[DFT-r2SCAN] (113) ZrMoAl6 surface (space group P4/mmm, no. 123): surface energy = 1.7 J/m²
[DFT-r2SCAN] (10-14) KYO2 surface (space group R-3m, no. 166): surface energy = 0.7 J/m²
[DFT-r2SCAN] (301) alpha-niobium hemicarbide surface (space group Pnma, no. 62): surface energy = 2.9 J/m²
[DFT-r2SCAN] (110) L21 MgNi2Sb surface, treated as non-magnetic: surface energy = 0.8 J/m²
[r2SCAN+rVV10] hexaindium heptasulfide (In6S7) (space group P2_1/m, no. 11), (10-2) slab: surface energy = 0.4 J/m²
[DFT-r2SCAN] Ta2PtBe2 (space group P4/mbm), (301) surface: surface energy = 3.2 J/m²
[DFT-r2SCAN] (10-11) NiAs-type titanium monoantimonide surface: surface energy = 1.1 J/m²
[r2SCAN+rVV10] (0001) 2H-tungsten(IV) telluride surface: surface energy = 0.2 J/m²
[DFT-r2SCAN] (121) MgCoNi surface (space group Imma, no. 74): surface energy = 1.8 J/m²
[DFT-r2SCAN] (102) Pd2InAl surface (space group P4/mmm, no. 123): surface energy = 1.1 J/m²
[DFT-r2SCAN] (001) KGdS4 surface (space group P4/nbm, no. 125): surface energy = 0.4 J/m²
[r2SCAN+U] (110) RaCaCrF7 surface (space group P2_1/c, no. 14), treated as non-magnetic: surface energy = 0.5 J/m²